Simulation summary

ωB97X-D3(BJ) gives the transition state of the gas-phase oxidative addition Pt(CH3)2 + CH3OH → PtH(CH3O)(CH3)2 (singlet path) a O-H distance (breaking bond) of 1.59 Å, a O-H Mayer bond order (breaking bond) of 0.21, a Pt-O distance (forming bond) of 2.08 Å, a Pt-O Mayer bond order (forming bond) of 0.49, a Pt-H distance (forming bond) of 1.54 Å and a Pt-H Mayer bond order (forming bond) of 0.78.

ωB97X-D3(BJ) predicts that gaseous HOBr⁻ (doublet, in loosely held pieces, anion of: hypobromous acid) has a O-H distance of 1.001 Å, a O-Br distance of 3.248 Å and a Br-O-H angle of 0 degrees.

ωB97X-D3(BJ) gives the reactant complex of the gas-phase oxidative addition CoCp(CO) + CH3OH → CoH(CH3O)Cp(CO) (triplet) a O-H distance (bond that the reaction breaks) of 0.96 Å, a O-H Mayer bond order (bond that the reaction breaks) of 0.95, a Co-O distance (bond that the reaction forms) of 2.22 Å, a Co-O Mayer bond order (bond that the reaction forms) of 0.20, a Co-H distance (bond that the reaction forms) of 2.61 Å and a Co-H Mayer bond order (bond that the reaction forms) of 0.00.

ωB97X-D3(BJ) gives the encounter complex of Ni(CO)3 and H2O en route to the oxidative-addition product NiH(OH)(CO)3 in the gas phase (singlet) a O-H distance (bond that the reaction breaks) of 0.97 Å, a O-H Mayer bond order (bond that the reaction breaks) of 0.98, a Ni-O distance (bond that the reaction forms) of 2.27 Å, a Ni-O Mayer bond order (bond that the reaction forms) of 0.17, a Ni-H distance (bond that the reaction forms) of 2.73 Å and a Ni-H Mayer bond order (bond that the reaction forms) of 0.00.

ωB97X-D3(BJ) predicts that the gas-phase oxidative addition Ru(PhEt) + CH3OH → RuH(CH3O)(PhEt) (PhEt: ethylbenzene) has a O-H distance (reacting bond in the second reactant) of 0.96 Å, a O-H Mayer bond order (reacting bond in the second reactant) of 0.98 and a Hirshfeld charge on the O in the second reactant of -0.26 e.

ωB97X-D3(BJ) predicts that the transition state of the gas-phase oxidative addition MoCp(CO)(NO) + H2O → MoHCp(OH)(CO)(NO) (singlet path) has a O-H distance (breaking bond) of 1.46 Å, a O-H Mayer bond order (breaking bond) of 0.27, a Mo-O distance (forming bond) of 2.13 Å, a Mo-O Mayer bond order (forming bond) of 0.63, a Mo-H distance (forming bond) of 1.73 Å and a Mo-H Mayer bond order (forming bond) of 0.47.

ωB97X-D3(BJ) predicts that the vapor-phase conversion of RhCl(PF3)2 into RhH(OH)Cl(PF3)2 via H2O oxidative addition (remark: a species has a lower, rearranged form) has a O-H distance (broken bond, in the product) of 2.88 Å, a O-H Mayer bond order (broken bond, in the product) of 0.02, a Rh-O distance (new bond in the product) of 1.94 Å, a Rh-O Mayer bond order (new bond in the product) of 0.87, a Rh-H distance (new bond in the product) of 1.51 Å and a Rh-H Mayer bond order (new bond in the product) of 0.91.

ωB97X-D3(BJ) gives the SiCl3 + OH abstraction channel of the gas-phase O + SiHCl3 reaction a O-H distance (new bond in the second product) of 0.98 Å, a O-H Mayer bond order (new bond in the second product) of 0.99 and a Hirshfeld charge on the O in the second product of -0.17 e.